Formula, Case, Functional, Remark, Result
a free-standing (100) film of 4 cation layers cut from rutile (P42/mnm) GeO2, bare, HSE06 on r2SCAN+rVV10 geometries, not checked against measurements, surface energy (mean of both faces) 1.04 J/m2; energy relative to the bulk rutile (P42/mnm) phase 409.3 meV per cation; magnitude of the difference between its faces' vacuum levels 0.00 eV
gas-phase reaction Hf(CF3)(NMe2)3 → Hf(NMe2)3 + CF3, -, a collision-limit estimate on PBE0-D3(BJ), not checked against measurements, log10 of an upper bound on the high-pressure rate constant in s⁻¹ (200 °C) -17.8; log10 of an upper bound on the high-pressure rate constant in s⁻¹ (300 °C) -11.3; log10 of an upper bound on the high-pressure rate constant in s⁻¹ (400 °C) -6.8
H2S adsorbed on single-layer MoS2 without a substrate, "molecular adsorbate, areal density 0.72 nm⁻²", r2SCAN+rVV10, -, deformation energy of the surface 0.00 eV; deformation energy of the adsorbate 0.00 eV; interaction energy of the deformed adsorbate and surface -0.16 eV; nonlocal dispersion term of the adsorption energy -0.11 eV; zero-point energy change on adsorption 0.02 eV; highest harmonic wavenumber of the adsorbate 2705 cm-1
single As-for-Rh substitution in the uppermost atomic plane of Rh(111), -, rev-vdW-DF2, this method missed its lab check on pure metals, "substitution energy (As taken from gaseous AsH3 minus 3/2 H2, Rh returned to solid Rh) -2.24 eV; segregation energy (from the like site 4.3 Å deep, negative if this site is favored) -1.46 eV"